First-principles data

Q: What does r²SCAN give for Hf2O2SeS (P21)?
A: The mean atomic volume is 15.8 Å³/atom.

Q: What does r²SCAN give for SnGe2 (112) (I41/amd)?
A: The surface energy is 0.85 J/m².